| Formula | Space group | Case | Functional | Remark | Result | observed |
|---|---|---|---|---|---|---|
| monoclinic As2 B1 Sc1 | No. 8 | - | PBE | - | mean density of states in a window of roughly ±0.4 eV centred on E_F 0.255 states/eV per atom | - |
| orthorhombic O4 Pb1 Sn3 | No. 38 | isolated sheet, 2 layers | SevenNet-0+D3(BJ) (machine-learned potential) | - | cleaving energy 0.49 J/m² | - |
| monoclinic ordered Hf0.5Zr0.5S2 | No. 12 | isolated sheet, 2 layers | HSE06@PBE | - | valence band maximum below the vacuum level 6.95 eV | - |
| orthorhombic ordered LaPd2As0.5P1.5 | No. 38 | - | LDA | - | theoretical band gap 0.00 eV | - |
| Ti3C2Si MAX phase | - | oxygen dopant on a carbon site (OC), 1 in 16 | PBEsol | - | mean density of states in a window of roughly ±0.4 eV centred on E_F 0.325 states/eV per atom | - |
| TaNbCN | Cm | (010) surface, 6.0 Å film | LDA | - | mean density of states in a window of roughly ±0.2 eV centred on E_F 0.662 states/eV per atom | - |
| Cu2BiSbS4 | Pmn21 | Pb substituting for Sb, 1 in 4 | PBEsol | - | length of lattice vector a 3.850 angstrom; unit-cell edge length b 6.112 angstrom; c-axis lattice parameter 14.15 angstrom; doped-site bond distance d_avg, averaged over the 3 nearest neighbours 2.748 angstrom; per-atom volume change ΔV/V_0 1.187 % | - |
| MgO | Fm-3m | (001) surface, 17.0 Å film | PBE+D3(BJ) | - | electron affinity (EA) 1.59 eV | MgO (rocksalt, Fm-3m): electron affinity = 0.85 eV (300 K) |
| orthorhombic Al6 Cu5 Rh1 | No. 47 | - | PBE | - | mean density of states in a window of roughly ±0.4 eV centred on E_F 0.226 states/eV per atom | - |
| Mg2GeSiO6 | R3 | neutral Ge-on-Mg antisite (site 1 of 2), 40-atom cell, from the pure elements | WC | doubtful: it includes the strain energy of another functional's geometry | energy of formation 5.03 eV | - |
| TiSn2S6 | C2/m | sheet, 2 layers | PBE+D3(BJ) | - | electron affinity (EA) 5.86 eV | - |
| Zn2SSe | R3m | Cd substituting for Zn (next to 3 S and 1 Se), 1 in 14 | PBEsol | - | theoretical max. energy gap near E_F 1.382 eV; theoretical energy gap between occupied and unoccupied states 1.382 eV | - |